First-principles data

Formula  Symmetry  System  Method  Remark  Result
Rh3PdGa2  P-3m1  -  PBEsol  -  density of states N(E) averaged over approximately E_F ± 0.2 eV 0.652 states/eV per atom; Hill shear modulus 60.79 GPa; isotropic Young's modulus in the Voigt–Reuss–Hill (VRH) scheme 167.0 GPa; C11 324.8 GPa; C12 205.2 GPa; C13 135.1 GPa
Sb2AsS2  C2/m  at 1 GPa  LDA  -  density of states N(E) averaged over approximately E_F ± 0.2 eV 0.037 states/eV per atom
Cu4As  I4/m  +1.2% uniaxial strain along [110]  SOGGA11  -  density of states N(E) averaged over approximately E_F ± 0.2 eV 0.332 states/eV per atom; strain energy per atom 0.420 meV atom⁻¹; stress along the uniaxial loading direction (positive for tension) 0.843 GPa
CuIr₂Zn  P4mm  -  PBEsol  -  density of states N(E) averaged over approximately E_F ± 0.2 eV 0.717 states/eV per atom; mean Fermi velocity ⟨v_F⟩ 3.611 10⁵ m/s; Hill shear modulus 101.0 GPa; isotropic Young's modulus in the Voigt–Reuss–Hill (VRH) scheme 262.8 GPa; C11 427.0 GPa; C12 127.8 GPa
ReCrB2  Amm2  -  SOGGA11  -  density of states N(E) averaged over approximately E_F ± 0.2 eV 0.694 states/eV per atom; mean Fermi velocity ⟨v_F⟩ 3.833 10⁵ m/s
NiPdSnTi  F4̄3m  -  r2SCAN+rVV10  -  density of states N(E) averaged over approximately E_F ± 0.2 eV 0.598 states/eV per atom; mean Fermi velocity ⟨v_F⟩ 3.545 10⁵ m/s
S₂Se₃TeTi₃  P3m1  +5.4% shear, axes [112̄0] and [11̄00]  HSE06  -  density of states N(E) averaged over approximately E_F ± 0.2 eV 0.204 states/eV per atom
CuO₃Sr₂  Immm  +1% biaxial strain parallel to (010)  rMS-RPBEl  -  density of states N(E) averaged over approximately E_F ± 0.2 eV 0.122 states/eV per atom; strain energy per atom 1.401 meV atom⁻¹; mean in-plane stress (negative in compression) 1.738 GPa
TiRhNiAl  F-43m  -  optB88-vdW  -  density of states N(E) averaged over approximately E_F ± 0.2 eV 0.903 states/eV per atom; mean Fermi velocity ⟨v_F⟩ 2.679 10⁵ m/s
CaAg5Si  P4/mmm  on the lattice of CaPd5Si  HSE06  -  density of states N(E) averaged over approximately E_F ± 0.2 eV 0.305 states/eV per atom
trigonal BaSi₂  P3̄m1  +5.4% shear, axes [0001] and [11̄00]  GAM  -  density of states N(E) averaged over approximately E_F ± 0.2 eV 0.524 states/eV per atom; mean Fermi velocity ⟨v_F⟩ 5.637 10⁵ m/s; direction-averaged Drude plasma frequency 4.910 eV; orientation-averaged ρλ product 13.84 10⁻¹⁶ Ω m²
GdNSn  P4/nmm  pressure: 0.5 GPa  HSE06  -  density of states N(E) averaged over approximately E_F ± 0.2 eV 0.369 states/eV per atom; spin polarisation of the electronic states near the Fermi level 38.61 %; highest spin moment of any atom 6.929 μB
Ga₂MnNi₃  P3̄m1  -1.5% biaxial strain parallel to (0001)  HSE06  -  density of states N(E) averaged over approximately E_F ± 0.2 eV 0.423 states/eV per atom; spin polarisation of the electronic states near the Fermi level -52.15 %; highest spin moment of any atom 4.150 μB
C₂Ta  P6/mmm  at the lattice parameters of TaB₂  LDA  -  density of states N(E) averaged over approximately E_F ± 0.2 eV 0.486 states/eV per atom; mean Fermi velocity ⟨v_F⟩ 7.842 10⁵ m/s
PdV₂  P4/nmm  pressure: 2 GPa  PBEsol  -  density of states N(E) averaged over approximately E_F ± 0.2 eV 0.877 states/eV per atom
AlRu  P4mm  at the lattice parameters of AgAl  AM05  doubtful: a control may not isolate what it is meant to, or may not be quite as described  density of states N(E) averaged over approximately E_F ± 0.2 eV 0.812 states/eV per atom